| Compound | Symmetry | Case | Theory | Theoretical maximum gap around the Fermi energy [eV] | Theoretical occupied-unoccupied gap [eV] |
|---|---|---|---|---|---|
| Ge₅Si₅Sn₂ | #115 | substitutional Sb on the Sn site, 1-in-4 replacement | DFT-HSE06 | 0.805 | 0.000 |